| Crystal | Space group | Case | Method | Remark | Result |
|---|---|---|---|---|---|
| TaNi | P4/mmm | - | WC | - | lowest Γ-point phonon frequency excluding acoustic modes (imaginary reported as negative) 180.1 1/cm |
| cubic Mg2NiPd | Fm-3m, no. 225 | using the Mg2NiCu cell parameters | r²SCAN | doubtful: the cells may be in different spin or electronic states, so their differences needn't come from the stated change | N(E) within ~0.2 eV of EF 0.442 states/eV per atom; Fermi-surface average of vF 6.368 10⁵ m/s; free-carrier plasma energy averaged over all directions 6.678 eV; ρ0λ averaged over transport directions 9.302 10⁻¹⁶ Ω m² |
| monoclinic Sn3Ge3Se2Te4 | Cm, no. 8 | 3 GPa | rVV10 | - | lowest Γ-point phonon frequency excluding acoustic modes (imaginary reported as negative) 43.51 1/cm |
| orthorhombic Tl2SCl6 | Immm, no. 71 | using the K2SCl6 cell parameters | LDA | - | calculated minimum direct energy gap 2.210 eV |